DFT results

RbKLiP [P21/m] by DFT-LDA (remark: doubtful: it includes the strain energy of another functional's geometry) -> formation energy per atom -0.46 eV per atom
monoclinic C5H5FIN [P2_1/m] by DFT-LDA (remark: doubtful: it includes the strain energy of another functional's geometry) -> formation energy per atom -0.31 eV per atom
orthorhombic Ba2AgPd3Zn4 [C222] by DFT-LDA (remark: doubtful: it includes the strain energy of another functional's geometry) -> formation energy per atom -0.36 eV per atom
rhombohedral Cs3K2AuAs2 [R-3m] by PET-OMat-S (machine-learned potential) -> formation energy per atom -0.42 eV per atom
tetragonal Ca2Zr2N5 [P4/mmm] by DFT-LDA -> formation energy per atom -1.07 eV per atom
Nb4W2CoCu [R-3m] by MACE-MPA-0 (machine-learned potential) -> formation energy per atom 0.08 eV per atom
monoclinic VI3 [C2/m] by DFT-LDA (remark: doubtful: it includes the strain energy of another functional's geometry) -> formation energy per atom -0.79 eV per atom; vs experimental value: VI3 (phase not stated): formation enthalpy -67 kcal/mol, or -0.726 eV/atom (298 K)
In3VO7 [R3m] by HSE06 hybrid DFT -> formation energy per atom -1.91 eV per atom